{"formula": "calcium yttrium zirconium oxide CaY2ZrO6", "sg": "No. 146", "case": "La_{Y} (site 2 of 2), site fraction 1/8", "xc": "PBEsol", "ΔE_sub [eV]": 0.42}
{"formula": "intermetallic MnFeRh4Al2", "sg": "No. 123", "xc": "BEEF-vdW", "density of states N(E) averaged over approximately EF ± 0.4 eV [states/eV per atom]": 0.467, "spin polarisation near the Fermi level [%]": -27.20, "max. atomic spin moment ms [Bohr magnetons]": 3.679}
{"formula": "sodium uranium fluoride Na2UF6", "sg": "No. 147", "xc": "HSE06", "remark": "doubtful", "calculated largest eigenvalue gap in the neighborhood of the Fermi level [eV]": 3.571}
{"formula": "PdNb2S2Se4", "sg": "No. 12", "case": "sheet, 1L nanosheet", "xc": "rVV10", "formation enthalpy [eV/atom]": -0.65}
{"formula": "(110) intermetallic SrY4In5 surface", "sg": "No. 123", "case": "t_film = 10.6 Å", "xc": "HSE12s", "density of states N(E) averaged over approximately EF ± 0.2 eV [states/eV per atom]": 0.543}
{"formula": "(100) SiSn surface", "sg": "No. 53", "case": "H-passivated thin film, t = 6.3 Å", "xc": "r2SCAN", "slab thickness between the outermost non-H nuclei [Å]": 4.460, "minimum pair distance r_min (H atoms omitted) [Å]": 2.360}
{"formula": "hafnium nickel silicide HfNi2Si2", "sg": "No. 139", "case": "Mo_{Ni}, site fraction 1/10", "xc": "PBEsol", "ΔE_sub [eV]": 1.98}
{"formula": "LaAuZn2In", "sg": "I-4m2", "case": "(100) surface, 4.4 Å film", "xc": "HSE06", "remark": "doubtful", "density of states N(E) averaged over approximately EF ± 0.2 eV [states/eV per atom]": 0.482}
{"formula": "magnesium copper indium selenide Mg2CuInSe4", "sg": "No. 8", "xc": "r2SCAN+D3(BJ)", "calculated largest eigenvalue gap in the neighborhood of the Fermi level [eV]": 0.232, "calculated energy separation between the highest filled and lowest empty states [eV]": 0.232}
{"formula": "(11-20) intermetallic La6RhCo2 surface", "sg": "No. 162", "case": "t_film = 3.5 Å", "xc": "HISS", "E_vac − EF [eV]": 2.79}
{"formula": "indium gallium aluminum antimonide In3Ga3AlSb7", "sg": "No. 8", "case": "In_{Ga}^{0} (site 2 of 3), calculated in a cell of 42 atoms", "xc": "r2SCANh", "calculated largest eigenvalue gap in the neighborhood of the Fermi level [eV]": 0.429, "calculated energy separation between the highest filled and lowest empty states [eV]": 0.429}
{"formula": "AmSb (americium monoantimonide)", "sg": "No. 166", "case": "Ga_{Sb}, site fraction 1/14", "xc": "MS-PBEl", "remark": "doubtful: it includes the strain energy of another functional's geometry", "ΔE_sub [eV]": 1.73}
{"formula": "InAl2P2As", "sg": "No. 119", "xc": "PBEsol", "average volume per atom [Å³/atom]": 22.8}
{"formula": "(110) intermetallic Sc4HfRu surface", "sg": "No. 123", "case": "t_film = 4.5 Å", "xc": "r2SCAN", "density of states N(E) averaged over approximately EF ± 0.2 eV [states/eV per atom]": 1.283}
{"formula": "CoRh3As4S4", "sg": "No. 146", "xc": "PBEsol", "strong optical absorption onset E_onset at 10 μm⁻¹ [eV]": 1.468, "R at 589 nm [%]": 52.58, "589 nm refractive index": 5.369, "k at 589 nm": 2.173, "193 nm refractive index": 1.195, "k at 193 nm": 2.035}
{"formula": "Sn3Si5", "sg": "P3m1", "xc": "PET-MAD-S 1.6 (machine-learned potential)", "bulk elastic modulus [GPa]": 63}
{"formula": "lithium gold carbide LiAuC2", "sg": "No. 187", "case": "(11-20)-oriented surface, t_film = 13.1 Å", "xc": "HSE06", "calculated smallest direct gap [eV]": 2.136}
{"formula": "Hf4ZrS4Se6", "case": "Sb_{Se} (site 4 of 6) in a sheet, 16.7% Sb-doped", "xc": "r2SCAN", "calculated energy separation between the highest filled and lowest empty states [eV]": 0.000}
{"formula": "indium gallium aluminum phosphide In4Ga2AlP7", "sg": "No. 8", "case": "Al_{P}^{0} (site 3 of 7), 42-atom supercell, referenced to the pure elements", "xc": "vdW-DF-cx", "remark": "doubtful: it includes the strain energy of another functional's geometry", "ΔEf [eV]": 2.80}
{"formula": "thallium zinc fluoride Tl2ZnF4", "sg": "No. 139", "case": "(100)-oriented surface, t_film = 10.3 Å", "xc": "optB86b-vdW", "calculated smallest direct gap [eV]": 3.235}
{"formula": "BSe", "case": "sheet", "xc": "HSE06", "calculated largest eigenvalue gap in the neighborhood of the Fermi level [eV]": 3.865, "calculated energy separation between the highest filled and lowest empty states [eV]": 3.865}
{"formula": "intermetallic Ti2TaZn6", "sg": "No. 191", "case": "Mg_{Zn}, site fraction 1/18", "xc": "r2SCAN", "ΔE_sub [eV]": 0.98}
{"formula": "lithium calcium silver phosphide Li2CaAg2P2", "sg": "No. 166", "case": "(10-11)-oriented surface, t_film = 10.9 Å", "xc": "r2SCAN+D4+SOC", "ionization potential (IP) [eV]": 3.62}
{"formula": "Ca6HfSe5S3", "sg": "Fmm2", "xc": "r2SCAN0", "calculated band-gap energy [eV]": 3.89}
{"formula": "(001) intermetallic Co5Pd2 surface", "sg": "No. 12", "case": "t_film = 15.1 Å", "xc": "r2SCAN", "magnetization M [μB per atom]": 1.45}
{"formula": "(110) intermetallic MgRh5Zn4 surface", "sg": "No. 123", "case": "t_film = 8.5 Å", "xc": "BLYP", "E_vac − EF [eV]": 4.10}
{"formula": "hafnium indium nitride Hf2InN", "sg": "No. 160", "case": "N_{i}^{0}, 28-atom supercell, referenced to the pure elements", "xc": "PET-OMat-S (machine-learned potential)", "ΔEf [eV]": -0.22}
{"formula": "europium iron silicide EuFe2Si2", "sg": "No. 139", "case": "Hf_{Eu}, site fraction 1/5", "xc": "r2SCAN", "remark": "doubtful: it relaxed to a cell whose proportions differ from the given one's by over 8%", "density of states N(E) averaged over approximately EF ± 0.4 eV [states/eV per atom]": 1.248, "spin polarisation near the Fermi level [%]": 61.16, "total magnetic moment per cell [Bohr magnetons]": 51.09, "max. atomic spin moment ms [Bohr magnetons]": 6.637}
{"formula": "Ga5Al3P2As6", "sg": "No. 6", "case": "P_{Al}^{0} (site 3 of 3), calculated in a cell of 32 atoms", "xc": "r2SCAN", "average outward breathing displacement of the defect's nearest neighbours [Å]": 0.013, "maximum displacement of a host atom from its unrelaxed position [Å]": 0.079}
{"formula": "intermetallic Mg14ZrAl", "sg": "No. 38", "case": "Pb_{Mg} (site 5 of 7), site fraction 1/28", "xc": "LDA", "density of states N(E) averaged over approximately EF ± 0.4 eV [states/eV per atom]": 0.486}
{"formula": "calcium titanium rhodium arsenide Ca2TiRh4As3", "sg": "No. 115", "case": "Rh_{As}^{0} (5-fold site), calculated in a cell of 30 atoms", "xc": "r2SCAN", "average outward breathing displacement of the defect's nearest neighbours [Å]": 0.037, "maximum displacement of a host atom from its unrelaxed position [Å]": 0.354}
{"formula": "Al2S2Se", "sg": "No. 109", "xc": "PET-OMat-S (machine-learned potential)", "formation enthalpy [eV/atom]": -1.01}